compound; space group; case; functional; remark; result
AlN(0001) with three F for every four top Al atoms; -; ligand transfer F* + BCl3 → Cl* + BFCl2, which hands Cl to a top Al atom (originally bonded to 3 N and 3 F), surface unit cell of 1.33 nm²; r2SCAN+rVV10; "not checked against measurements; the polar slab has an unscreened field"; "E_ads of the reactant prior to reaction (more negative = stronger binding) -2.22 eV; reaction energy from the separated reactants to the separated products -0.56 eV; reaction energy with products still adsorbed, relative to the separated reactants -2.39 eV; desorption energy of the product molecule 1.83 eV"
amorphous Ga-Zn mixed oxide with a molar Ga-to-Zn ratio of 1:2; -; "O atom (bonded to 1 Ga and 3 Zn; 3.15 Å from the defect) (the lower in coupling of 2 such) at an O vacancy (charge 0; the missing O was bonded to 1 Ga and 3 Zn; nearest metals Zn at 1.4 Å, Zn at 1.8 Å, Zn at 1.8 Å, Ga at 3.2 Å and Zn at 3.2 Å)"; r2SCAN; "such values missed their lab check; a learned potential made the glass; includes a lasting rearrangement of the glass; the sign means little, as η is near 1"; "C_Q(¹⁷O) -2.79 MHz; quadrupolar asymmetry parameter η_Q 0.98"
BiSbTe3; #10; Mn_Bi, ordered alloy; HSE06; this charge state isn't settled; "d_min(Mn–Te), q = -1 2.91 Å; Mn dopant offset from the lattice site at q = -1 0.14 Å"
pristine (111) facet of Rh; -; ordered monolayer of the amine C4H11N (R-NH2 → RNH2*, R = butyl), 5.36 molecules per square nanometre, with 1 in the computational cell; rev-vdW-DF2; -; "n(gauche) for the tail bonds 0 per cell; average number of molecule–surface bonds 1 per molecule; length of the bond between the molecule's nitrogen atom and the surface rhodium atom 2.16 Å"
HfSiO4; I41/amd; B on Si's site next to Si on Hf's site, charge 0, spin 1/2, about C1 symmetry, nucleus: O with 1 Si at 1.59 Å and 1 Hf at 2.00 Å, 2.12 Å from the atom with the most spin; HSE06; a lower, rearranged state exists; net p-electron spin within the atom's projector augmented-wave sphere 0.208 electrons
Co-for-Ti substitutional defect at the coincidence heterointerface between C54 TiSi2(001) and Ta-terminated WC-type TaN(0001); -; substituting on the most compressed Ti site, one solute atom per 1.38 nm², matched at 7:19 surface cells, rotated by 4.2°, TaN strained by -1.2% and -1.8%, with a the shortest axis and c the longest; r2SCAN; "not checked against measurements; an idealized interface, with no sites tried inside the TaN; may depend strongly on the coverage; the host has moments that may be an artifact"; segregation energy from substitutional solution in the TiSi2 bulk (negative when the solute is bound) -0.35 eV
H3O⁺-assisted cleavage of the Si–N bond of Si(NHSiH3)2F-NHSiH3 (a Si3N4 model cluster) by HF in water; -; microsolvated by 3 additional H2O, c(preassociated etchant) = 1 mol/L, associative path; ωB97M-V/C-PCM//B3LYP-D4; "this method missed its lab check; in ωB97M-V/SMD it lies below a neighboring minimum, so is no barrier from that side"; Gibbs free energy of the second transition state (H transfer) relative to the separated reactants at 25 °C -18.7 kJ mol⁻¹
amorphous Ga-Zn oxide (Ga:Zn = 1:5); -; "O atom (bonded to 1 Ga and 2 Zn; 3.44 Å from the defect) at an O vacancy (charge 0; the missing O was bonded to 4 Zn; nearest metals Zn at 1.3 Å, Zn at 1.7 Å, Zn at 1.8 Å, Zn at 2.9 Å and Zn at 3.5 Å)"; r2SCAN; "not checked against measurements; a learned potential made the glass; with the core hole its sign may differ"; "initial-state O 1s core-level shift (CLS) from the mean O binding energy in the defect-free film -0.25 eV; O 1s binding energy shift without final-state effects, relative to the same atom in the absence of the defect 0.03 eV"
gaseous Si(SiH3)F; -; name: fluoro(silyl)silicon; G0W0@ωB97X-D3(BJ)//ωB97X-D3(BJ); not checked against measurements; electron binding energy of occupied level 7, numbered downward from the highest with degenerate levels taken together 37.1 eV
Si3N4 on the polar faces of Al0.25Ga0.75N; -; "N atom (bonded to 3 Ga at 1.84 to 1.85 Å; 0.0 Å from the defect's centre; 1.0 Å into the Al0.25Ga0.75N from the interface at the N face (000-1) of Al0.25Ga0.75N) at an N dangling bond (backed by three Ga) (charge -1; 1.0 Å into the Al0.25Ga0.75N from the interface at the N face (000-1) of Al0.25Ga0.75N) in a stack"; r2SCAN ΔSCF on HSE06 geometries; "atoms' shifts narrowly missed their lab check; one small model of the interface"; N 1s binding energy shift with respect to the same atom without the defect -2.40 eV
rhombohedral LaAlO3; #167; Mo_Al, growth conditions chosen to minimise the dopant's formation energy, chemical potentials of 0 eV (Mo) and -3.65 eV (Al) referenced to the elements; r2SCAN with HSE06 band edges; "the defect may not keep this charge in a larger cell; not checked against measurements"; "defect formation energy at the valence band maximum (q = -2) 11.96 eV; defect formation energy at the valence band maximum (q = -3) 17.64 eV"
bixbyite In2O3; #206; Na_In, In site with O coordination number 6 and average bond distance 2.19 Å, supercell moment 1 μB for charge +1, 0 μB for charge 0; HISS; "the same atoms are lower as another defect; the host itself traps this carrier about as well; this method missed its lab check"; "E(0/+1) - E_VBM 0.94 eV; E_CBM - E(0/+1) 2.60 eV"
Ge(111), with one H on each top Ge atom; -; recoil ejection of H from the surface, kick along the outward normal to the H atom, which has 1 H-Ge bond to the surface and is outermost, 1.25 nm² cell at 0 K, one trajectory after a recoil of 3.255 eV; r2SCAN molecular dynamics; -; "highest force resisting the escape of H from the surface 2.66 eV/Å; vertical rise Δz of H at maximum force 0.53 Å; polar angle of the outgoing velocity as the H comes free 0 °; kinetic energy of H parallel to the surface at the moment of escape 0.00 eV; E_kin of the slab at the instant the ejected H clears the surface 0.02 eV; maximum atomic displacement in the slab as the H atom clears the surface 0.03 Å"
single N2 molecule on free-standing 1H-WS2 monolayer with a nearest top-bottom pair of S vacancies; -; physisorbed; r2SCAN+rVV10; the molecule can also react with the sheet; "intramolecular N-N bond length 1.099 Å; maximum displacement d_max of any atom in the sheet 0.00 Å; net magnetic moment 0.00 Bohr magnetons"
SiH2I2* → SiHI2* + H* on Co/Si-terminated CoSi(100) with 2.6 acac per nm²; -; 1.56 nm² cell, acac: acetylacetonate; optB88-vdW//rev-vdW-DF2; "the same calculation in rev-vdW-DF2 missed its lab check on clean surfaces' barriers; the clean surface's cell may differ in width; the clean surface's value is doubtful"; ΔΔE_TS (covered − clean, each vs. gas phase) 0.77 eV
CoF2 on the Co/Si-terminated (110) surface of CoSi2; -; -; RPBE//rev-vdW-DF2; "the same calculation in rev-vdW-DF2 missed its lab check on binding energies; some starts fell apart, so it may be short-lived"; "adsorption Gibbs free energy ΔG_ads(T, p) at T = 200 °C and p = 10 Pa, harmonic approximation -0.45 eV; adsorption Gibbs free energy ΔG_ads(T, p) at T = 300 °C and p = 10 Pa, harmonic approximation -0.18 eV; adsorption Gibbs free energy ΔG_ads(T, p) at T = 400 °C and p = 10 Pa, harmonic approximation 0.08 eV"
β-Si3N4; -; Hf_Si–V_N complex, N site with Si coordination number 3 and average bond distance 1.73 Å, supercell moment 1 μB for charge 0, 0 μB for charge -1; HSE06; such barriers missed their lab check, and real ones can be far lower; "classical barrier for electron capture at charge state 0 (configuration-coordinate diagram) 1.56 eV; non-radiative electron-capture barrier by Marcus theory, starting from charge state 0 1.45 eV; ΔE_b for hole capture, q = -1 (classical, from potential energy curves along the configuration coordinate) 1.86 eV; Marcus-theory energy barrier to hole capture, initial charge -1 1.55 eV"
beta-Ga2O3; -; C_O–Ti_Ga complex, charge 0, spin 1/2, on the Ga site with 6 O at a mean 2.00 Å and the O site with 3 Ga at a mean 1.87 Å, about Cs symmetry, nucleus: Ti with 1 C at 1.91 Å and 5 O at 1.92 to 2.15 Å, part of the defect, 1.91 Å from the atom with the most spin; DD-PBE0 on HSE06 geometries; "transition-metal guests' couplings missed their lab check; this charge is never the stable one; much of the isotropic part may be the PAW potential's error; the orbital term is left out, and may be large"; ⁴⁷Ti Fermi contact term a_iso 4.69 MHz
amorphous In-Zn oxide (In:Zn = 5:1); -; "O atom (bonded to 3 In and 1 Zn; 3.25 Å from the defect) at interstitial H (charge -1; as H on metal; nearest metals Zn at 1.7 Å, In at 2.2 Å, In at 2.4 Å, Zn at 3.1 Å and In at 3.1 Å)"; r2SCAN; "not checked against measurements; a learned potential made the glass; usually not the lowest form at this charge; includes a lasting rearrangement of the glass; without the cell's charged background, about 0.2 eV higher per unit of positive charge; with the core hole its sign may differ"; "initial-state O 1s core-level shift (CLS) from the mean O binding energy in the defect-free film 0.15 eV; O 1s binding energy shift without final-state effects, relative to the same atom in the absence of the defect -0.12 eV"
bare Co(0001); -; "band of the C-C stretch of CH bonded to two C (mixed with the bend of CH bonded to two C; bend of CH bonded to two C and two Co; the 3rd highest in wavenumber of 4 such; one mode per cell) at the reacting site after the step aniline → NHPh* + H* (aniline dissociates at a bond to H), 0.8 nm² cell"; rev-vdW-DF2; "such values missed their lab check in r2SCAN+rVV10; the product may have lower forms"; harmonic frequency 978 cm^-1
grain boundary diffusion of S along the Σ7 (321)[-111] symmetric tilt boundary in fcc Ir; -; -; r2SCAN; this method missed its lab check; "energy difference between substitutional S and the most stable state of S there 0.00 eV; relative stability of the S_Ir–V_Ir pair (energy above the most stable S state there) 0.68 eV; relative energy of the S interstitial or interstitialcy, referenced to the most stable S state there 1.12 eV"
chlorine substituting for oxygen in amorphous indium gallium zinc oxide (In:Ga:Zn = 5:1:3); -; -; DD-PBE0; "a learned potential made the glass; not checked against measurements; the sites that gave a value needn't be typical; some of the neutral vacancies are shallow in r2SCAN, and may ionise in a larger cell"; standard deviation over sites of the Fermi level, counted upwards from the conduction band minimum, at which the ion takes two electrons and parts into a neutral O vacancy and a distant ion (charge +1) 0.39 eV
w-Al0.67Sc0.33N(0001) capacitor (Pt(111) electrodes, shorted, V = 0); -; 8 cation planes thick, ordered alloy with zigzag chains of the rarer cation, fcc Pt strained to fit the film, single domain, with In in place of all the outermost cations at its top interface; RPBE on r2SCAN+rVV10 geometries; "not checked against measurements; a band edge is near the Fermi level in r2SCAN+rVV10, so carriers may spill into the film; an interface reacted; such voltages were far off in lab checks, mostly with the wrong sign"; built-in potential at zero displacement field (top minus bottom electron barrier) 0.80 V
five-coordinate site of GaF3(01-12); -; reaction Ga(dmae)* + F* + Hdmae(g) → Ga(dmae)2* + HF(g) (dmae = 2-dimethylaminoethoxide) at a top Ga atom (originally bonded to 5 F), surface unit cell of 2.01 nm²; r2SCAN+rVV10; "not checked against measurements; a state may be metastable"; reaction energy for uptake of the ligand -1.08 eV
HF-assisted oxidation by H2O2 in water of the Ge-Si bond in a Ge(OH)3-SiH3 cluster representing SiGe; -; +3 explicit H2O, [preassociated etchant] = 1 M, stepwise oxidation; r2SCAN-D4/SMD//B3LYP-D4; this method missed its lab check; "G(reactant complex) − G(separated reactants) at 25 °C 9.8 kJ mol⁻¹; Gibbs free energy of the first transition state (Si-F bond formation and 2 H transfers) relative to the separated reactants at 25 °C 35.6 kJ mol⁻¹; Gibbs energy at 25 °C of intermediate 1 (bond not yet cleaved) with respect to the infinitely separated reactants 8.4 kJ mol⁻¹; free-energy change at 25 °C from the separated reactants to the second intermediate (in which the bond is broken and the site left vacant) 3.9 kJ mol⁻¹; Gibbs energy of the third intermediate relative to the separated reactants, with the bond broken and nothing in its place, 25 °C -16.6 kJ mol⁻¹; Gibbs energy of the fourth transition state relative to the separated reactants (Ge-O forms, O-O breaks and 2 H transfers, 25 °C) 15.8 kJ/mol"
α-Al2O3; #167; C_O, total spin moment of 0 μB in the +6 charge state and 1 μB in the +5 charge state, with a metastable structure in the +6 charge state; HISS; "it has rearranged away from the named sites; one charge is never the lowest (negative U); the same atoms are lower as another defect; an unsure charge correction; such barriers missed their lab check, and real ones can be far lower"; "ΔE_b for hole capture, q = +5 (classical, from potential energy curves along the configuration coordinate) 0.11 eV; Marcus-theory energy barrier to hole capture, initial charge +5 0.09 eV"
monoclinic HfO2; P21/c; C on O's site next to In on Hf's site, charge 0, spin 1/2, on the O site with 3 Hf at a mean 2.08 Å, about C1 symmetry, nucleus: C with 1 O at 1.45 Å, 1 In at 2.10 Å and 1 Hf at 2.24 Å, part of the defect and with the most spin; PBEsol on HSE06 geometries; -; "¹³C Fermi contact term a 76.6 MHz; dipolar part of the ¹³C hyperfine interaction, (A∥ − A_iso)/2 62.1 MHz; site spin magnetisation (Voronoi-cell integration) 0.698 electrons"
vapor-phase conversion of IrH(CO)3 into IrH2(CH3)(CO)3 via CH4 oxidative addition; -; -; ωB97M-V//ωB97X-D3(BJ); -; "transmission coefficient κ (Eckart tunneling, highest TS, 100 °C) 1.9; transmission coefficient κ (Eckart tunneling, highest TS, 200 °C) 1.5; transmission coefficient κ (Eckart tunneling, highest TS, 300 °C) 1.3; transmission coefficient κ (Eckart tunneling, highest TS, 400 °C) 1.2"
HfZrO4; Pc; vacancy of O next to interstitial H, on the O site with 2 Hf + 1 Zr neighbours at a mean 2.11 Å, net spin 1 μB at charge +2 and 0 μB at charge +1, in a metastable form at charge +1; HSE06; "one charge is never the lowest (negative U); the pair isn't bound at some charges"; "E(+1/+2) - E_VBM 4.09 eV; E_CBM - E(+1/+2) 1.53 eV"
an O vacancy with added 2 H near the interface of amorphous HfO2 on monolayer WS2; -; 1.1 Å into the amorphous HfO2 from interface 1; HSE06+D3(BJ); "one site in one model; a metastable level; the passivant doesn't stay bonded at the defect; this method missed its lab check"; (+3/+2) charge transition level above the VBM of monolayer WS2 0.16 eV
missing O atom with 2 F atoms added, near the boundary of amorphous ZrO2 on amorphous SiO2; -; in the amorphous ZrO2, 1.2 Å away from interface 1; r2SCAN; "one site in one model; the defect moves or rebonds away from this site; a lower structure may be missing; not checked against measurements"; "passivation reaction energy referenced to F2 molecules, with the Fermi level at mid-gap of amorphous ZrO2 (negative = exothermic) -7.28 eV; passivation energy by reaction with 2 HF molecules and release of H2, negative if exothermic, Fermi level at midgap of amorphous ZrO2 -1.65 eV"
molybdenite (MoS2); #194; N_S, M_tot = 1 μ_B at q = 0, M_tot = 0 μ_B at q = -1; HISS; such values missed their lab check; "vertical transition energy for radiative electron capture, initial charge state 0 1.02 eV; E_abs for electron photoemission to the conduction band from q = -1 (vertical) 1.10 eV; vertical optical emission energy, defect to valence band, charge -1 before capture 0.23 eV; vertical hole photoionization energy of the defect in charge state 0 0.31 eV"